With r²SCAN on r²SCAN+rVV10 geometries, we obtain for a Hf atom (in C12H30HfN3; bonded to 3 N and C, and to 2 O of the surface) of the adsorbed product of the step O-H* + Hf(NEt2)4 → O-Hf(NEt2)3* + HNEt2 on hydroxylated monoclinic HfO2(-111), with 2.3 terminal OH and 2.3 bridging OH per nm² (coverage 0.76 per nm²) (remark: the product may have lower forms) a Hf Bader charge (ground state) of 2.42 e, a final-state Bader charge of Hf, including the core-hole charge of 2.45 e and an adsorbate Bader electron gain in the core-hole state (overstates charge transfer) of 0.34.